Computed values

According to HSE06+D3, a 2D sheet of HfZrTi$_{2}$S$_{8}$ (hafnium zirconium titanium sulfide) (C2/m) (2-layer-thick film) has a mean nearest-neighbour (NN) spacing of 2.445 Å, a vertical height h between the lowest and highest atoms of 8.870 Å and an average spacing between adjacent layers of 5.981 Å.
At the r²SCAN level, the (11$\bar{2}$0) surface plane of intermetallic La$_{2}$Pt$_{3}$NiIn$_{2}$ (P3m1) (d$_{slab}$ = 6.9 Å) shows a mean nearest-neighbour (NN) spacing of 2.719 Å, a height difference between the highest and lowest nuclei in the film of 4.970 Å and a min. internuclear distance of 2.551 Å.
According to r²SCAN, the (110) surface plane of vanadium(III) nitride (I4$_{1}$md) (d$_{slab}$ = 7.5 Å) has a mean nearest-neighbour (NN) spacing of 1.996 Å, a height difference between the highest and lowest nuclei in the film of 6.612 Å and a min. internuclear distance of 1.931 Å.
According to r²SCAN, the (110) surface plane of intermetallic Pt$_{3}$Ni$_{7}$ (Pmm2) (d$_{slab}$ = 8.4 Å) has a mean nearest-neighbour (NN) spacing of 2.477 Å, a height difference between the highest and lowest nuclei in the film of 6.522 Å and a min. internuclear distance of 2.404 Å.